At the r²SCAN+rVV10 with HSE06 band edges level, a hexagonal ruthenium (10-10)/orthorhombic strontium bismuth tantalate (110) stack (remark: this method failed a lab check: a barrier's change between two metals on one substrate) shows an electron injection barrier of 0.598 eV and a hole injection barrier of 3.14 eV.
At the r²SCAN+rVV10 with HSE06 band edges level, a film of bismuth (0001) on hafnium oxide (001) (tetragonal zirconia structure) shows an electron injection barrier of 1.88 eV.
At the r²SCAN+rVV10 with HSE06 band edges level, a film of nickel monoaluminide (110) on potassium bromide (110) (rock salt type) shows an electron injection barrier of 2.74 eV.
At the r²SCAN+rVV10 with HSE06 band edges level, I4/mmm Pt2Si(101) on I4/mmm Sr2ZnN2(110) (remark: this method failed a lab check: a barrier's change between two metals on one substrate) shows an electron injection barrier of 0.499 eV and a hole injection barrier of 1.12 eV.
According to r²SCAN+rVV10 with HSE06 band edges, an orthorhombic Cu2SnTe3 (010)/orthorhombic YCuS2 (100) stack, lattice match 2 (remark: this method failed a lab check: a barrier's change between two metals on one substrate) has an electron injection barrier of 1.08 eV and a hole injection barrier of 1.58 eV.
At the r²SCAN with HSE06 band edges level, Y3Ge5 on top of In2AsP (001) (remark: this method failed a lab check: a barrier's change between two contacts on one III–V crystal; this method failed a lab check: a barrier's change between two nitrides or other such compounds on Si or Ge) shows an electron injection barrier of 0.119 eV and a hole injection barrier of 0.631 eV.
At the r²SCAN+rVV10 with HSE06 band edges level, a cubic titanium nitride (100)/orthorhombic molybdenum trioxide (100) stack (remark: this method failed a lab check: a barrier's change between two metals on one substrate) shows an electron injection barrier of 0.268 eV and a hole injection barrier of 2.94 eV.
According to r²SCAN+rVV10 with HSE06 band edges, an orthorhombic nickel germanide (001)/cubic boron nitride (100) stack (remark: this method failed a lab check: a barrier's change between two metals on one substrate) has an electron injection barrier of 3.78 eV and a hole injection barrier of 2.02 eV.